Calculated properties

Task: estimate the r2SCAN+rVV10 result for the reaction N-H* + N-B(NH2)2* → (N)2B(NH2)* + NH3 (condensation; following N-H* + BCl3 → N-BCl2* + HCl and then N-BCl2* + NH3 → N-BCl(NH2)* + HCl and then N-BCl(NH2)* + NH3 → N-B(NH2)2* + HCl; the grafted B is bonded to one NH of the surface) on β-Si3N4(0001) with 6.0 NH2 and 6.0 NH per nm² (1.50 nm² cell).
Answer: E_HOMO (slab, vs. vacuum, before reaction) -4.30 eV, pre-reaction slab LUMO (vs. vacuum) -0.56 eV, energy of the slab's highest occupied state with respect to vacuum after reaction and desorption of any gaseous byproduct -4.33 eV and E_LUMO of the reacted slab vs. vacuum (any gas-phase product removed) -0.59 eV

Task: estimate the PBE0-D3(BJ) on r2SCAN+rVV10 geometries result for the reaction Si-C + HCl → Si-Cl + H-C of one molecule with one Si-C bond in non-crystalline silicon oxycarbide containing 9 atom % C but no H (simulation cell Si₄₂C₁₀O₆₄) (for a single 1.88 Å bond picked because its product lies low, with 3 O and 1 C on the attacked Si and 4 Si on the leaving C, at 108°, 110° and 128° to the bond) (remark: not checked against measurements; the glass is a bond-switching model).
Answer: E(pre-reaction complex) − E(empty glass) − E(free molecule) -0.44 eV

Task: estimate the DFT (r2SCAN) result for V at the Σ5 (210)[001] symmetric tilt grain boundary in fcc Cu (substituting for Cu 1.7 Å from the boundary plane, one solute atom per 0.86 nm²) (remark: this method missed its lab check).
Answer: dopant or impurity segregation energy, bulk Cu substitutional site as zero (negative if trapped) -0.25 eV

Task: estimate the RPBE ΔSCF on r2SCAN+rVV10 geometries result for a Sn atom (in ClSn; bonded to Cl, and to Ta of the surface) of reacted SnCl4 (split into Cl2Sn (on Ta) and 2 × Cl (on Ta)) on distorted cubic TaN(100) without adsorbates (at a coverage of 0.65/nm²) (remark: its lab check passed, but had no case like this; the thin slab distorts; the surface is metastable, as it has a lower form; the slab is probably too thin, so it may be 0.4 eV off; its calibration, in a metal, may not carry over; other products may be lower).
Answer: binding energy of the Sn 3d5/2 photoemission line (zero at the Fermi level, calibrated using one measured line) 485.56 eV

Task: estimate the RPBE//rev-vdW-DF2 result for the reaction cyclo[CH(Si)CHCHCHCH]* → (Cp)* + Si* on Si-terminated HfSi(210) (axes b < c < a) (remark: the barrier may be too low, as DFT didn't follow the whole path).
Answer: activation energy (Ea) relative to the adsorbed reactant state 0.19 eV

Task: estimate the DFT (r2SCAN) result for the complex formed by a substitutional germanium atom and a carbon interstitial (Ge_Si–Cᵢ) in diamond cubic Si in #227 (total spin moment of 0 μB in the 0 charge state and 1 μB in the -1 charge state).
Answer: offset ΔQ of the potential energy curve minima for charge states 0 and -1 1.75 amu^½ Å and max. atomic displacement, 0/-1 0.30 angstrom

Task: estimate the LDA on PBEsol geometries result for randomly placed Ru atoms on Al sites in Ru2Al3 in I4/mmm (3.0 per 100 lattice sites, or 5% of the Al sites, begun with parallel moments) (remark: relaxed without spin).
Answer: magnetic moment magnitude averaged over atoms 0.00 μB and maximum magnitude of the on-site magnetic moment 1.04 μB

Task: estimate the ωB97X-D3(BJ) result for the gas-phase proton-transfer reaction Nb(CH₃)₃Cl₂ + CH₃OH → Nb(CH₃O)(CH₃)₃Cl + HCl.
Answer: ΔS_rxn at 298 K and 1 bar -7.1 J/(mol K) and ΔZPE of reaction -9.8 kJ/mol

Task: estimate the DFT (r2SCAN) result for a Ga atom (bonded to 4 O; to 6 O without the defect; 2.65 Å from the defect) at interstitial H (charge -1; as a hydroxyl; nearest metals Ga at 2.5 Å, In at 2.6 Å, In at 2.6 Å, Ga at 2.6 Å and In at 3.1 Å) in amorphous indium gallium zinc oxide with an atomic ratio of In:Ga:Zn = 3:1:1 (remark: such values missed their lab check; a learned potential made the glass; metals trap two of the electrons, and in HSE06 such forms are almost never as stable as charge +1).
Answer: ⁷¹Ga QCC (C_Q) -8.3 MHz and electric-field-gradient (EFG) asymmetry η 0.29

Task: estimate the DFT (r2SCAN) result for an In atom (bonded to 5 O; 3.30 Å from the defect) at an O vacancy holding one H (charge +1; as H on metal; the missing O was bonded to 1 In, 1 Ga and 1 Zn; nearest metals Ga at 1.7 Å, In at 2.3 Å, Zn at 2.4 Å, In at 3.3 Å and Zn at 3.3 Å) in amorphous indium gallium zinc oxide with an atomic ratio of In:Ga:Zn = 2:1:2 (remark: not checked against measurements; a learned potential made the glass; without the cell's charged background, about 0.2 eV higher per unit of positive charge; with the core hole its sign may differ).
Answer: initial-state In 1s core-level binding energy shift relative to the In average in the defect-free film -0.24 eV and In 1s BE shift (initial state only, same atom, defective minus pristine) -0.04 eV

Task: estimate the hybrid DFT (HSE06) result for the complex formed by substitutional magnesium on the indium site and substitutional zirconium on the indium site (Mg_In–Zr_In) in bixbyite In₂O₃ in #206 (charge +1, spin 1/2, on the In site with 6 O at a mean 2.18 Å and the In site with 6 O at a mean 2.19 Å, about C1 symmetry, nucleus: O with 4 In at 2.13 to 2.32 Å, 2.66 Å from the atom with the most spin).
Answer: principal component of A(¹⁷O) with the smallest absolute value 3.37 MHz, ¹⁷O principal hyperfine coupling constant (middle by magnitude) 3.80 MHz, principal component of A(¹⁷O) with the largest absolute value -56.4 MHz and core correction A1c to the ¹⁷O Fermi-contact hyperfine coupling 17.4 MHz

Q: What does LAK on r2SCAN geometries give for an O atom (bonded to 3 In; 3.47 Å from the defect) at an O vacancy (charge +2; the missing O was bonded to 4 In; nearest metals In at 2.1 Å, In at 2.2 Å, In at 2.4 Å, In at 2.7 Å and In at 3.2 Å) in amorphous In-Ga oxide (In:Ga = 2:1) (remark: such values missed their lab check; a learned potential made the glass)?
A: The electric quadrupole coupling constant C_Q of the O-17 nucleus is 4.04 MHz.

Task: estimate the DFT (r2SCAN) result for substitutional zinc on the aluminum site (Zn_Al) in Ta₂AlC in #194.
Answer: local magnetic moment on Zn 0 μB, relaxation volume ΔV_rel -0.2 Å3, minimum Zn-Ta distance 2.85 angstrom and minimum Zn-Al distance 3.04 angstrom

Q: What does transition-state theory on r2SCAN+rVV10 give for the ligand transfer F* + TiCl4 → Cl* + TiFCl3, which hands Cl to a top Zr atom (originally bonded to 6 F; already with 2 Cl in place of as many F) on beta-ZrF₄ (100) (cell area 1.54 nm²) (remark: this method missed its lab check on barriers; a higher saddle may lie on the way; other bonds change too; the barrier may be largely the molecule's release from another site; the products lie above the transition state; the saddle may be that of another motion)?
A: The log10 of the rate of passing over the activation barrier in s⁻¹ per available site, gas reactant at 1 Torr, 250 °C is 3.8, the log10 of the rate of passing over the activation barrier in s⁻¹ per available site, gas reactant at 1 Torr, 350 °C is 3.2, the log10 of the rate coefficient in s⁻¹ for crossing the activation barrier from the adsorbed state, 150 °C is 7.9, the log10 of the rate coefficient in s⁻¹ for crossing the activation barrier from the adsorbed state, 250 °C is 8.7 and the log10 of the rate coefficient in s⁻¹ for crossing the activation barrier from the adsorbed state, 350 °C is 9.3.

Task: estimate the rev-vdW-DF2 result for MoH2Cp2 adsorbed on Mo(321) precovered with 10.8 H per nm² (A = 1.67 nm²) (remark: this method missed its lab check on clean surfaces; an adsorbate's ring lies on the surface, and has nearly left its metal).
Answer: ΔE_ads (negative for stable adsorption) -3.13 eV

Q: What does ωB97M-V/SMD//B3LYP-D4 give for the wet-etch step in which HF and H₃O⁺ in water jointly break the Ge-Si bond of the SiGe cluster model GeH₃-SiH₃ (1 M pre-complexed etchant, +3 explicit H2O, direct reaction, no adduct formed) (remark: this method missed its lab check; the change with temperature is unreliable; ωB97M-V's barriers for Ge and SiGe are far above those from measured etch rates)?
A: The free energy of activation ΔG_act (80 °C, max. rise from reactants or any prior minimum) is 199.6 kJ/mol and the log10 of the per-bond transition state theory rate in s⁻¹ at 80 °C with 1 M preformed etchant complex is -16.7.

Task: estimate the r2SCAN with half a core hole result for an O atom (neighbours Ga at 1.84 Å (which has 4 O), Zn at 1.87 Å (3 O), Zn at 1.94 Å (4 O); 2.41 Å from the defect) at an O vacancy (charge +2; the missing O was bonded to 1 Ga and 3 Zn; nearest metals Zn at 2.1 Å, Zn at 2.2 Å, Zn at 2.3 Å, Ga at 2.4 Å and Zn at 3.5 Å) in amorphous GaZnO_x (Ga/Zn = 1/5) (spectrum broadened by 1 eV, photon energies calibrated using the experimental ZnO peak) (remark: such values missed their lab check; a learned potential made the glass; includes a lasting rearrangement of the glass).
Answer: photon energy at which the O K-edge absorption cross section first reaches 0.25 Mb 531.84 eV, centre of gravity of the oxygen K-edge X-ray absorption spectrum over 528–548 eV 538.92 eV, photon energy of the 1st of 2 absorption maxima at the oxygen K edge 536.4 eV and energy of the 2nd of 2 maxima in the oxygen K-edge X-ray absorption spectrum 545.5 eV

Q: What does r2SCAN+rVV10 give for the band of the O-H stretch of hydrogen-bonded OH bonded to Ge (the higher in wavenumber of 2 such; one mode per cell) at the reacting site after the step Ge-O-H* + Hf(NMe2)4 → Ge-O-Hf(NMe2)3* + HNMe2 (earlier: GeCl4 binds at O-H and loses Cl as HCl, then H2O replaces the grafted group's Cl with OH, releasing HCl (three times)) on Q³ α-cristobalite SiO₂(101) surface (4.9 SiOH nm⁻²) (simulation cell of 1.6 nm²) (remark: such values missed their lab check in r2SCAN+rVV10; the product may have lower forms; rough for a hydrogen-bonded group)?
A: The Morse-estimated fundamental ν01 is 3167 cm-1.

Task: estimate the DFT (r2SCAN) result for BAs:Ge (F-43m, N_Ge = 5.7×10²⁰ cm⁻³, 1.56% of As sites) (periodic neutral impurities, r2SCAN lattice of the undoped host, spin-orbit coupling neglected) (remark: not checked against measurements).
Answer: EF depth below EV (undoped host in the RBA, same hole density p) 0.252 eV and rigid-band density of states at the Fermi level of the undoped host at the same hole concentration 3.5e+21 per eV per cm³

Task: estimate the hybrid DFT (HSE06) result for H_i near the interfaces of HfO₂ with a SiO₂ interlayer on Si(001) (0.5 Å into a-SiO₂ from interface 4, where SiO₂ meets the lower (001) face of Si, +1 charge: 1 O neighbour(s), -1 charge: 1 Si neighbour(s)) (remark: one site in one model; one charge is only metastable; its rebonding leaves an atom further out short of a bond; its depth differs with its charge; this method missed its lab check).
Answer: Fermi energy relative to the Si VBM at which charge states 0 and -1 are equally stable -0.23 eV, CTL (0/-1) depth below the Si CBM 1.36 eV, thermodynamic charge-state transition energy (0/-1) measured from the valence band top of amorphous HfO₂ 2.98 eV, E_CBM(a-HfO₂) − ε(0/-1) 2.57 eV, thermodynamic charge-state transition energy (0/-1) measured from the valence band top of amorphous SiO₂ 3.55 eV and E_CBM(a-SiO₂) − ε(0/-1) 3.92 eV

Task: estimate the HSE06 ΔSCF result for a C atom (bonded to 1 O at 1.40 Å and 3 C at 1.63 to 1.67 Å; bonded to the added O; 0.9 Å into the 4H-SiC from the interface at the Si face (0001) of 4H-SiC) at a regular C-C bond with added O (charge 0; 0.5 Å into the 4H-SiC from the interface at the Si face (0001) of 4H-SiC) in a stack of 4H-SiC with SiO₂ films on its polar faces (model 4) (remark: atoms' shifts narrowly missed their lab check; one small model of the interface; a bond of the stack has broken; the named bond stays whole, and another breaks).
Answer: C 1s XPS peak shift toward higher binding energy relative to the mean line inside defect-free 4H-SiC 4.27 eV

Q: What does r2SCAN+rVV10 give for polar orthorhombic (Pca21) HfO2 with Al on 12.5% of the cation sites and Mo on 6.25% of the cation sites (stress-free, one quasi-random Hf26Al4Mo2O64 cell, uniform polarization reversal through the tetragonal structure) (remark: the tetragonal structure is distorted)?
A: The transition-state volume per cation is 33.08 Å3 and the calculated bandgap energy (at the transition state) is 2.3 eV.

Task: estimate the RPBE//rev-vdW-DF2 result for SiH3CH3 adsorbed on Si-terminated Mo3Si(110) precovered with 5.9 I per nm² (1.35 nm² cell) (remark: a rough estimate, and no saddle; the path's top lies elsewhere).
Answer: energy barrier for the molecule to penetrate the adlayer, relative to the gas phase 2.36 eV

Task: estimate the r2SCAN+rVV10 result for m-phase ZrO₂ (P21/c) containing strontium at 6.25% and tungsten at 6.25% of all cations (stress-free, Zr₂₈Sr₂W₂O₆₄ SQS supercell, one configuration).
Answer: mean Born effective charge on Sr atoms 2.64 e, mean Born effective charge on Zr atoms 5.34 e, mean Born effective charge on W atoms 6.90 e and mean Born effective charge on O atoms -2.63 e